SiH3SiH2SiH2 on Co/Si-terminated CoSi(100) + 3.2 Me-amd/nm² precoverage (1.56 nm² cell, Me-amd: N,N'-dimethylacetamidinate) was studied in r2SCAN+rVV10//rev-vdW-DF2 (remark: the same calculation in rev-vdW-DF2 missed its lab check on clean surfaces; an adsorbate has partly split; an adsorbed state may be short-lived; the layer has a lower arrangement that the search missed; the clean surface was searched harder than the layer; the slab's lower magnetic state isn't used; the clean surface's cell may differ in width), where its shift in adsorption energy vs. the clean surface (positive if weaker) equals 3.14 eV.
Al/Ni-terminated NiAl(110) precovered with 3.0 (EtCp) per nm², with AlCl3 adsorbed (slab area 1.64 × 10⁻¹⁴ cm² per cell) was studied in RPBE//rev-vdW-DF2 (remark: the same calculation in rev-vdW-DF2 missed its lab check on clean surfaces; the clean surface's cell may differ in width; it binds differently on the clean surface), where its shift in adsorption energy vs. the clean surface (positive if weaker) equals 0.62 eV.
TiI4 adsorbed on Al-terminated γ-TiAl(110) precovered with 6.6 C2H5 per nm² (slab area 1.37 × 10⁻¹⁴ cm² per cell) was studied in optB88-vdW//rev-vdW-DF2 (remark: the same calculation in rev-vdW-DF2 missed its lab check on clean surfaces; the surface itself rearranges; the program warned about an electronic state; may include a further rebuilding of the surface; it binds differently on the clean surface), where its shift in adsorption energy vs. the clean surface (positive if weaker) equals 0.25 eV.
I* on Rh(111) at an acac* precoverage of 1.9 nm⁻² (1.57 nm² cell, acac: acetylacetonate) was studied in rev-vdW-DF2 (remark: this method missed its lab check on clean surfaces; the clean surface's cell may differ in width), where its shift in adsorption energy vs. the clean surface (positive if weaker) equals 0.02 eV.
Ir(hfac)(CO)2 adsorbed on Ir(211) precovered with 2.2 B per nm² (1.82 nm² cell, hfac: hexafluoroacetylacetonate) was studied in r2SCAN+rVV10//rev-vdW-DF2 (remark: the same calculation in rev-vdW-DF2 missed its lab check on clean surfaces; an adsorbed state may be short-lived; it binds differently on the clean surface), where its shift in adsorption energy vs. the clean surface (positive if weaker) equals 1.11 eV.
Within optB88-vdW//rev-vdW-DF2, MoCp2Cl2 adsorbed on Mo(110) precovered with 1.7 (Cp) per nm² (slab area 1.75 × 10⁻¹⁴ cm² per cell) (remark: the same calculation in rev-vdW-DF2 missed its lab check on clean surfaces; an adsorbed state may be short-lived; it may split as it lands) is found to have a shift in adsorption energy vs. the clean surface (positive if weaker) of 0.58 eV.
SiH2Cl2 adsorbed on the CH3O-precovered Si-terminated NbSi2(10-12) surface (7.8 CH3O/nm²) (slab area 1.53 × 10⁻¹⁴ cm² per cell) was studied in rev-vdW-DF2 (remark: this method missed its lab check on clean surfaces; the surface itself rearranges; an adsorbed state may be short-lived; it may split as it lands; it binds differently on the clean surface), where its shift in adsorption energy vs. the clean surface (positive if weaker) equals 0.66 eV.
RuCl2(CO)3 adsorbed on Ru(0001) precovered with 23.9 B per nm² (1.59 nm² cell) was studied in rev-vdW-DF2 (remark: this method missed its lab check on clean surfaces; an adsorbed state may be short-lived; it may split as it lands; the search may have missed a lower arrangement of the layer; the clean surface's cell may differ in width), where its shift in adsorption energy vs. the clean surface (positive if weaker) equals 2.04 eV.
Al(CH3CH(CH2)CH3)3 adsorbed on Al-terminated RuAl(100) precovered with 1.2 chd per nm² (1.61 nm² cell, chd: 1,3-cyclohexadiene) was studied in RPBE//rev-vdW-DF2 (remark: the same calculation in rev-vdW-DF2 missed its lab check on clean surfaces; it binds differently on the clean surface), where its shift in adsorption energy vs. the clean surface (positive if weaker) equals 0.41 eV.
Within rev-vdW-DF2, adsorbed SiH3N(CH3)2 on the Si-terminated tetragonal-phase MoSi2(112) slab with a preadsorbed (CH3)3CN coverage of 2.4 nm⁻² (slab area 1.65 × 10⁻¹⁴ cm² per cell) (remark: this method missed its lab check on clean surfaces; the clean surface's cell may differ in width; it binds differently on the clean surface) is found to have a shift in adsorption energy vs. the clean surface (positive if weaker) of 0.90 eV.
SiH3SiHSiH3 adsorbed on Si-terminated CoSi2(111) precovered with 3.4 (EtCp) per nm² (1.49 nm² cell) was studied in RPBE//rev-vdW-DF2 (remark: the same calculation in rev-vdW-DF2 missed its lab check on clean surfaces; an adsorbate has partly split; a bond is so stretched that an adsorbate may be little more than its pieces; an adsorbed state may be short-lived; the layer has a lower arrangement that the search missed; the clean surface was searched harder than the layer; the clean surface's cell may differ in width), where its shift in adsorption energy vs. the clean surface (positive if weaker) equals 2.88 eV.
SiHI2 adsorbed on Si-terminated tetragonal WSi2(112) precovered with 12.9 O per nm² (1.24 nm² cell) was studied in RPBE//rev-vdW-DF2 (remark: the same calculation in rev-vdW-DF2 missed its lab check on clean surfaces; the surface itself rearranges; an adsorbed state may be short-lived; may include a further rebuilding of the surface), where its shift in adsorption energy vs. the clean surface (positive if weaker) equals 1.02 eV.
Within RPBE//rev-vdW-DF2, ScCp2Cl adsorbed on Al/Sc-terminated Al3Sc(111) precovered with 6.9 CH3 per nm² (2.03 nm² cell) (remark: the same calculation in rev-vdW-DF2 missed its lab check on clean surfaces; it binds differently on the clean surface) is found to have a shift in adsorption energy vs. the clean surface (positive if weaker) of 0.69 eV.
Within RPBE//rev-vdW-DF2, MoO2Br2/Mo3Si(110) (Si-terminated, Si precoverage 8.9 nm⁻²) (slab area 1.35 × 10⁻¹⁴ cm² per cell) (remark: the same calculation in rev-vdW-DF2 missed its lab check on clean surfaces; it may split as it lands) is found to have a shift in adsorption energy vs. the clean surface (positive if weaker) of 0.42 eV.
Si3H8 on CO-precovered (5.7 nm⁻²) Ni-terminated δ-Ni2Si(100), b<a<c (slab area 1.05 × 10⁻¹⁴ cm² per cell) was studied in r2SCAN+rVV10//rev-vdW-DF2 (remark: the same calculation in rev-vdW-DF2 missed its lab check on clean surfaces; the layer rearranges into a higher form than its reference, and a lower one may exist; it may split as it lands; an adsorbate has partly split), where its shift in adsorption energy vs. the clean surface (positive if weaker) equals 2.26 eV.
Ni/Si-terminated NiSi(111) precovered with 1.9 (EtCp) per nm², with SiH2Cl adsorbed (slab area 1.54 × 10⁻¹⁴ cm² per cell) was studied in optB88-vdW//rev-vdW-DF2 (remark: the same calculation in rev-vdW-DF2 missed its lab check on clean surfaces; the clean surface's cell may differ in width), where its shift in adsorption energy vs. the clean surface (positive if weaker) equals -0.09 eV.
Within optB88-vdW//rev-vdW-DF2, RhCl(CO)2 adsorbed on Si-terminated MnP-type RhSi(011) (axes b < a < c) precovered with 7.6 CH3 per nm² (1.58 nm² cell) (remark: the same calculation in rev-vdW-DF2 missed its lab check on clean surfaces; the surface itself rearranges; the layer rearranges into a higher form than its reference, and a lower one may exist; it may split as it lands; the search may have missed a lower arrangement of the layer) is found to have a shift in adsorption energy vs. the clean surface (positive if weaker) of 1.60 eV.
SiHI2 adsorbed on Si-terminated IrSi(011) (axes b < a < c) precovered with 2.5 CH2CHCH2 per nm² (1.57 nm² cell) was studied in rev-vdW-DF2 (remark: this method missed its lab check on clean surfaces; the layer rearranges into a higher form than its reference, and a lower one may exist; an adsorbed state may be short-lived), where its shift in adsorption energy vs. the clean surface (positive if weaker) equals 0.50 eV.
Cu(dmap)2 adsorbed on Al-terminated θ-CuAl2(001) precovered with 2.7 CH3CH(CH2)CH3 per nm² (1.83 nm² cell, dmap: 1-dimethylamino-2-propoxide) was studied in RPBE//rev-vdW-DF2 (remark: the same calculation in rev-vdW-DF2 missed its lab check on clean surfaces; the surface itself rearranges; the layer rearranges into a higher form than its reference, and a lower one may exist; a bond is so stretched that an adsorbate may be little more than its pieces; the search may have missed a lower arrangement of the layer; the clean surface was searched harder than the layer; it binds differently on the clean surface), where its shift in adsorption energy vs. the clean surface (positive if weaker) equals 2.66 eV.